[HSE12s] Ga3Zr5 [P6_3/mcm, hexagonal], vanadium dopant on a zirconium site (8-fold site), 1 out of 20: density of states within about 0.4 eV of the Fermi energy = 0.682 states/eV per atom
[SOGGA11] Ni7Mn2Y3 [C2/m, monoclinic]: density of states within about 0.4 eV of the Fermi energy = 0.965 states/eV per atom, spin polarisation in the vicinity of the Fermi level = -10.96 %, maximum site-projected spin moment = 2.725 μ_B
[DFT (PBEsol)] PtRhCa6 [P-31c, trigonal], neutral V_Pt, 32-atom simulation cell: density of states within about 0.4 eV of the Fermi energy = 0.603 states/eV per atom
[DFT (r2SCAN)] Ti2V2CrC5 [R3m], neutral C vacancy (next to 3 Cr and 3 Ti), 40-atom cell: density of states within about 0.4 eV of the Fermi energy = 0.442 states/eV per atom, spin polarisation in the vicinity of the Fermi level = 16.34 %, net spin magnetization integrated over the cell = 7.574 μ_B, maximum site-projected spin moment = 1.886 μ_B
[hybrid DFT (HSE06)] Hf2Sc7 [P-31m, trigonal], neutral H_i, 27-atom simulation cell: density of states within about 0.4 eV of the Fermi energy = 1.060 states/eV per atom
[DFT (r2SCAN)] CuPd3Y4 [Pmm2, orthorhombic], neutral Pd_i, 32-atom simulation cell: density of states within about 0.4 eV of the Fermi energy = 0.636 states/eV per atom
[HISS] dicalcium cuprate [Immm, orthorhombic], Li_Cu, 1 out of 5: density of states within about 0.4 eV of the Fermi energy = 0.095 states/eV per atom
[hybrid DFT (HSE06)] Ga3Cu2Sc3 [Cmcm, orthorhombic], Hf_Sc (next to 4 Cu, 7 Ga and 4 Sc), 1 out of 18: density of states within about 0.4 eV of the Fermi energy = 0.421 states/eV per atom
[DFT (LDA)] ScPd2Ag [P4/mmm], neutral Pd-on-Ag antisite, 32-atom cell: density of states within about 0.4 eV of the Fermi energy = 0.137 states/eV per atom
[MVS] Al4AuPt3La2 [P-4m2, tetragonal], neutral V_Pt (5-fold site), 40-atom simulation cell: density of states within about 0.4 eV of the Fermi energy = 0.614 states/eV per atom
[DFT (r2SCAN)] W3TaGeSi7 [P4mm, tetragonal], Nb_W (next to 10 Si), x_Nb = 16.7%: density of states within about 0.4 eV of the Fermi energy = 0.219 states/eV per atom
[SOGGA] InPt5 [C2/m, monoclinic], neutral V_In, 36-atom simulation cell: density of states within about 0.4 eV of the Fermi energy = 1.031 states/eV per atom
[r2SCAN+SOC] PdCo2Si2 [P4/mbm, tetragonal]: density of states within about 0.4 eV of the Fermi energy = 0.513 states/eV per atom
[DFT (PBEsol)] rutile iridium dioxide, P_Ir, 1 out of 8: density of states within about 0.4 eV of the Fermi energy = 0.384 states/eV per atom
[AM05] Zr4N [Pm-3m], neutral Zr vacancy (12-fold site), 40-atom cell: density of states within about 0.4 eV of the Fermi energy = 0.871 states/eV per atom
[DFT (PBEsol)] PtTi5 [Cmmm, orthorhombic]: density of states within about 0.4 eV of the Fermi energy = 1.336 states/eV per atom
[r2SCAN+rVV10] MoNb3S7Se [R3m, rhombohedral], neutral Se_i, 36-atom simulation cell: density of states within about 0.4 eV of the Fermi energy = 0.544 states/eV per atom
[DFT (r2SCAN)] Cr3Ge [Pm-3n, cubic], W_Cr, 1 out of 24: density of states within about 0.4 eV of the Fermi energy = 0.713 states/eV per atom
[DFT (r2SCAN)] Al7AuSr2 [P4mm, tetragonal], Zn_Al (site 1 of 5), 1 out of 28: density of states within about 0.4 eV of the Fermi energy = 0.287 states/eV per atom
[DFT (PBEsol)] GaTa6Sb [Pm-3, cubic], Mo_Ta, 1 out of 24: density of states within about 0.4 eV of the Fermi energy = 0.943 states/eV per atom
[DFT (PBEsol)] Cu16Au3AgHf4 [P-43m, cubic]: density of states within about 0.4 eV of the Fermi energy = 0.428 states/eV per atom, HfAuCu4–HfAgCu4 mixing energy (F-43m endmembers as reference) = -0.858 meV per atom
[hybrid DFT (HSE06)] Zn7Pd [Fm-3m, cubic], In_Zn (next to 12 Zn), 1 out of 28: density of states within about 0.4 eV of the Fermi energy = 0.249 states/eV per atom
[HISS] Rh4InSn6 [I-42m]: density of states within about 0.4 eV of the Fermi energy = 0.286 states/eV per atom
[DFT (r2SCAN)] GaNiCr4S8 [I-4m2, tetragonal], neutral V_S (next to 3 Cr and 1 Ga), 28-atom simulation cell (remark: doubtful: the cells may be in different spin or electronic states, so their differences needn't come from the stated change): density of states within about 0.4 eV of the Fermi energy = 0.180 states/eV per atom, spin polarisation in the vicinity of the Fermi level = -41.23 %
[DFT (PBEsol)] Mg2CoZn3 [R-3m], neutral Mg-on-Zn antisite, 24-atom cell: density of states within about 0.4 eV of the Fermi energy = 0.468 states/eV per atom
[DFT (r2SCAN)] YIr6Ge3Si [P-6m2], neutral Ir interstitial, 33-atom cell: density of states within about 0.4 eV of the Fermi energy = 0.354 states/eV per atom
[hybrid DFT (HSE06)] W3Rh5 [Amm2], neutral Rh vacancy (site 2 of 3), 32-atom cell: density of states within about 0.4 eV of the Fermi energy = 0.601 states/eV per atom
[r2SCAN+rVV10] Al2Ru3Si [P2/m, monoclinic]: density of states within about 0.4 eV of the Fermi energy = 0.533 states/eV per atom
[DFT (PBEsol)] Al3Ni2U [Cmmm, orthorhombic], neutral V_Al (site 2 of 2), 36-atom simulation cell: density of states within about 0.4 eV of the Fermi energy = 1.191 states/eV per atom, net spin magnetization integrated over the cell = 0.000 μ_B, maximum site-projected spin moment = 1.536 μ_B
[HISS] Ru2MgGe2 [I4/mmm, tetragonal], Os_Ru, 1 out of 10: density of states within about 0.4 eV of the Fermi energy = 0.178 states/eV per atom
[DFT (r2SCAN)] HfLaBa2O6 [C2/m, monoclinic]: density of states within about 0.4 eV of the Fermi energy = 0.874 states/eV per atom
[WC] InNiLu [P-62m, hexagonal]: density of states within about 0.4 eV of the Fermi energy = 0.662 states/eV per atom